{"compound": "OH- and H-passivated Si(100)-2×1 (one of each per dimer, OH lining one side of the row and H the other)", "system": "surface Si atom (bonded to H and 2 Si, and to C of the adsorbate; 1.4 Å below the adsorbate-free surface's top heavy atom) beside reacted CF3COOH (inserted into a surface Si-Si bond), adsorbed at a surface density of 0.85 × 10¹⁴ per cm²", "method": "HSE06 ΔSCF on r2SCAN+rVV10 geometries", "remark": "other products may be lower", "Si 2p3/2 BE (vs. E_vac of the adsorbate-free surface, one-point calibration to experiment) [eV]": 104.32, "Si 2p3/2 core-level shift with respect to the substrate line [eV]": 0.64}
{"compound": "dried amorphous SiO2, with strained, exposed Si and 1.4 free OH per nm²", "system": "surface Si atom (bonded to 4 O, and to N of the adsorbate; 1.4 Å below the adsorbate-free surface's top heavy atom) beside intact adsorbed SiH3(NiPr2), coverage 0.69 per nm²", "method": "HSE06 ΔSCF on r2SCAN+rVV10 geometries", "remark": "its lab check passed, but had no case like this; one small patch, and a learned potential made the glass; the surface is metastable, as it has a lower form; at best metastable, as a reacted form is lower", "Si 2p3/2 BE (vs. E_vac of the adsorbate-free surface, one-point calibration to experiment) [eV]": 109.14, "Si 2p3/2 core-level shift with respect to the substrate line [eV]": 0.28}